Calculated properties

* (11-20)-oriented Zn3BeS3Se surface (#160), 3.8-Å-thick slab: DFT-PBEsol surface energy 0.4 J/m²
* Ruddlesden–Popper Sr3Ti2O7 (I4/mmm): DFT-PBEsol theoretical widest gap near the Fermi level 1.814 eV, theoretical gap between filled and empty levels 1.814 eV; vs measured: band gap = 3.2 eV (layered perovskite)
* ScMo2Ga4 (I4/mmm), (101) surface, 4.1 Å film: DFT-PBEsol work function 4.5 eV
* Cu2Ti, (001) thin film, ~9 Å thick, indexed on the ordered crystal's axes: DFT (LDA) work function 4.8 eV
* (11-20)-oriented TaSi3C4 surface (#156), 6.3-Å-thick slab: PET-OMat-S (machine-learned potential) surface energy 2.1 J/m²
* Pt2Mo-type VNi2 (Immm), (001) surface, 14.8 Å film: DFT-r2SCAN (remark: doubtful: it includes the strain energy of another functional's geometry) surface energy 3.0 J/m²
* CdI2-type iron(II) bromide, 2D form, 3-layer stack: rev-vdW-DF2 work function 5.4 eV
* (11-20)-oriented Ca2SbBr surface (#187), 10.6-Å-thick slab: HSE06@PBE theoretical smallest direct gap 2.109 eV
* PbSbAsO6 (#149): DFT-HSE06 theoretical band gap 3.2 eV
* VHfSe4 (#10), 2D form, 2-layer stack: DFT-PBEsol magnetic moment 0.2 μB per atom
* WGeSi (Cmcm): RPBE density of states within about 0.2 eV of the Fermi level 0.163 states/eV per atom
* antimony telluride (#166), 2D form, number of layers: 1: DFT (LDA) ionization energy 5.0 eV
* Mo2Ta2CN3 (#156), neutral Mo-site vacancy (site 2 of 2), 32-site supercell: SCAN density of states within about 0.4 eV of the Fermi level 0.360 states/eV per atom
* (010)-oriented RuTiO4 surface (#65), 6.6-Å-thick slab: DFT-r2SCAN magnetic moment 0.3 μB per atom
* Al8Se5S3 (P3m1), Cd substituting for Al (site 5 of 8), 1 in 24: PBE+D3(BJ) (remark: doubtful) net spin moment of the cell 0.125 μB, largest spin moment on one atom 0.011 μB
* MgCdCl4 (C2/m): SevenNet-l3i5+D3(BJ) (machine-learned potential) lowest optical phonon at the zone centre (negative if imaginary) 68.33 cm⁻¹